TlSr2N (Cmcm, No. 63), wavelength: 633, thickness: 10
functional: r2SCAN
least plasma energy over polarisations: 0.82 eV
reflectance at 633 nm: 43 %
plasmonic quality −ε1/ε2 at 633 nm: 0.00
lightness L*: 66
redness a*: 9
yellowness b*: -4